{"compound": "HfSnSe2Te2", "space_group": "C2/m", "system": "+2% biaxial strain in the (100) plane, other dimensions held", "method": "mBEEF", "average DOS within approximately ±0.2 eV of the Fermi level [states/eV per atom]": 0.439}
{"compound": "PbSi₃CGe₃", "space_group": "Amm2", "method": "r²SCAN", "average DOS within approximately ±0.2 eV of the Fermi level [states/eV per atom]": 0.235}
{"compound": "η-AuSn₄", "space_group": "Ccce", "system": "ε_biax = -0.8% in the (010) plane", "method": "AM05", "average DOS within approximately ±0.2 eV of the Fermi level [states/eV per atom]": 0.439, "E_strain [meV atom⁻¹]": 0.871, "average in-plane stress (σ_xx + σ_yy)/2 (tensile > 0) [GPa]": -0.602}
{"compound": "Mo2TiSi3", "space_group": "Amm2", "system": "+1.5% uniaxial strain along [010]", "method": "PBEsol", "average DOS within approximately ±0.2 eV of the Fermi level [states/eV per atom]": 0.171, "E_strain [meV atom⁻¹]": 3.060, "tension-positive uniaxial stress [GPa]": 4.550}
{"compound": "Cu3Sn", "space_group": "P63/mmc", "system": "+3% biaxial strain in the (11-20) plane, other dimensions held", "method": "r2SCAN+rVV10", "average DOS within approximately ±0.2 eV of the Fermi level [states/eV per atom]": 0.284, "E_strain [meV atom⁻¹]": 20.50, "average in-plane stress (σ_xx + σ_yy)/2 (tensile > 0) [GPa]": 7.267}
{"compound": "MgLaAg2Ga2", "space_group": "P-3m1", "method": "AM05", "average DOS within approximately ±0.2 eV of the Fermi level [states/eV per atom]": 0.585}
{"compound": "TaIrRhZn", "space_group": "I4̄m2", "system": "uniaxially strained by +1.5% along [001]", "method": "LAK", "average DOS within approximately ±0.2 eV of the Fermi level [states/eV per atom]": 0.281, "⟨v_F⟩ [10⁵ m/s]": 7.420, "E_strain [meV atom⁻¹]": 1.966, "tension-positive uniaxial stress [GPa]": 2.643}
{"compound": "Fe2Ni3", "space_group": "I4/mmm", "method": "PBEsol", "average DOS within approximately ±0.2 eV of the Fermi level [states/eV per atom]": 0.729, "degree of spin polarisation around E_F [%]": -42.00, "maximum spin magnetic moment on a single atom [μ_B]": 2.594}
{"compound": "MgHg₃RhNi", "space_group": "C2/m", "system": "external pressure of 4 GPa", "method": "r²SCAN", "average DOS within approximately ±0.2 eV of the Fermi level [states/eV per atom]": 0.407}
{"compound": "Ta₃Mo₃Sb₂", "space_group": "R32", "method": "HISS", "average DOS within approximately ±0.2 eV of the Fermi level [states/eV per atom]": 0.346}
{"compound": "La₂Pd₂PSbO₂", "space_group": "P4mm", "system": "at the lattice parameters of La₂Pd₂PAsO₂", "method": "r²SCAN", "average DOS within approximately ±0.2 eV of the Fermi level [states/eV per atom]": 0.384}
{"compound": "Sc₂AuZn", "space_group": "P4/mmm", "method": "HSE06", "average DOS within approximately ±0.2 eV of the Fermi level [states/eV per atom]": 0.316, "⟨v_F⟩ [10⁵ m/s]": 5.066}
{"compound": "Co₂MnSb", "space_group": "Fm3̄m", "system": "at the lattice parameters of Co₂MnGa", "method": "r2SCAN+rVV10", "average DOS within approximately ±0.2 eV of the Fermi level [states/eV per atom]": 0.160, "⟨v_F⟩ [10⁵ m/s]": 9.556, "degree of spin polarisation around E_F [%]": 99.99, "maximum spin magnetic moment on a single atom [μ_B]": 3.483}
{"compound": "Au₂B", "space_group": "P6₃/mmc", "system": "at the lattice parameters of Pt₂B", "method": "optPBE-vdW", "average DOS within approximately ±0.2 eV of the Fermi level [states/eV per atom]": 0.320}
{"compound": "Au₃Ag₄", "space_group": "Immm", "system": "uniaxially strained by +3.6% along [010]", "method": "HSEsol", "average DOS within approximately ±0.2 eV of the Fermi level [states/eV per atom]": 0.206, "E_strain [meV atom⁻¹]": 4.194, "tension-positive uniaxial stress [GPa]": 2.360}
{"compound": "L12 HfPt₃", "system": "(001) biaxial strain, ε_∥ = -2.25%, ε_⊥ = 0", "method": "PBEsol", "average DOS within approximately ±0.2 eV of the Fermi level [states/eV per atom]": 0.068, "E_strain [meV atom⁻¹]": 31.39, "average in-plane stress (σ_xx + σ_yy)/2 (tensile > 0) [GPa]": -14.98}
{"compound": "Nb₂MoCu", "space_group": "P4/mmm", "method": "AM05", "average DOS within approximately ±0.2 eV of the Fermi level [states/eV per atom]": 0.815, "⟨v_F⟩ [10⁵ m/s]": 3.425}
{"compound": "Ti₂Nb₂VN₅", "space_group": "P3m1", "method": "HSE06", "average DOS within approximately ±0.2 eV of the Fermi level [states/eV per atom]": 0.357}
{"compound": "Mo4AlC2As", "space_group": "P-6m2", "method": "HSE06", "average DOS within approximately ±0.2 eV of the Fermi level [states/eV per atom]": 0.549}
{"compound": "La₂CuSi", "space_group": "Pmmm", "system": "at the lattice parameters of La₂AgSi", "method": "r2SCAN+SOC", "average DOS within approximately ±0.2 eV of the Fermi level [states/eV per atom]": 0.695, "⟨v_F⟩ [10⁵ m/s]": 3.479}
{"compound": "Mo₄GaC₂As", "space_group": "P6̄m2", "method": "r²SCAN", "average DOS within approximately ±0.2 eV of the Fermi level [states/eV per atom]": 0.589}
{"compound": "La3AlO", "space_group": "P4/mmm", "method": "SCAN+rVV10", "average DOS within approximately ±0.2 eV of the Fermi level [states/eV per atom]": 0.859}
{"compound": "Ta₂Si₃C₅", "space_group": "P3m1", "method": "SCAN", "average DOS within approximately ±0.2 eV of the Fermi level [states/eV per atom]": 0.285}
{"compound": "Pd₂PtSn", "space_group": "P4/mmm", "system": "(001) biaxial strain, ε_∥ = -4.5%, ε_⊥ = 0", "method": "vdW-DF2", "remark": "doubtful: the average over energy may be far from the value at the Fermi level itself, and can even change the other way", "average DOS within approximately ±0.2 eV of the Fermi level [states/eV per atom]": 0.296}
{"compound": "Ta₂Se", "space_group": "P4/nmm", "method": "LDA", "average DOS within approximately ±0.2 eV of the Fermi level [states/eV per atom]": 0.592}
{"compound": "LaY₂NO₂", "space_group": "P3̄m1", "method": "BEEF-vdW", "average DOS within approximately ±0.2 eV of the Fermi level [states/eV per atom]": 0.267}
{"compound": "Pd₅SiP", "space_group": "P4/mmm", "method": "HSE06", "average DOS within approximately ±0.2 eV of the Fermi level [states/eV per atom]": 0.349}
{"compound": "MgZrPdAg", "space_group": "F4̄3m", "method": "HSE06", "average DOS within approximately ±0.2 eV of the Fermi level [states/eV per atom]": 0.620, "⟨v_F⟩ [10⁵ m/s]": 5.226}
{"compound": "GaGe2Sb", "space_group": "I-42d", "method": "r²SCAN", "average DOS within approximately ±0.2 eV of the Fermi level [states/eV per atom]": 0.010}
{"compound": "HfCuAl", "space_group": "P4/nmm", "system": "at the lattice parameters of HfCuSn", "method": "optPBE-vdW", "average DOS within approximately ±0.2 eV of the Fermi level [states/eV per atom]": 0.767}
{"compound": "MgHgS2", "space_group": "I41/amd", "method": "HSE06", "average DOS within approximately ±0.2 eV of the Fermi level [states/eV per atom]": 0.103}
{"compound": "Cd₂Au₃Si", "space_group": "R3̄m", "method": "HSE06", "average DOS within approximately ±0.2 eV of the Fermi level [states/eV per atom]": 0.272}